Calculated properties

ωB97M-V//ωB97X-D3(BJ) gives gaseous Ag(O2CH) (name: (formato)silver) an Ag 5s contribution to the orbital occupied by the extra electron at the optimized anion geometry of 78 %, an O 2p contribution to the orbital occupied by the extra electron at the optimized anion geometry of 6 %, a contribution from outside the free atoms' occupied shells to the extra electron's orbital in the optimised anion of 13 % and an rms radius of the anion orbital holding the extra electron after geometry relaxation of 2.3 Å.